Computed values

Compound  Case  Theory  Remark  Segregation energy from the film's middle (negative if favorable) [eV per Sm]
Pca2_1 HfO2 (001) slab in vacuum (6 cation layers)  polar c axis, 1×2 cell, 2 OH⁻ on the P+ face and 2 H⁺ on the P− face, 2 Sm_Hf + 1 V_O per 52 Å² cell, Sm in the outermost cation layer of the P− face  r2SCAN on r2SCAN+rVV10 geometries  the same calculation in r2SCAN+rVV10 missed its lab check; the doped film is only metastable with the dopants in the middle  -0.445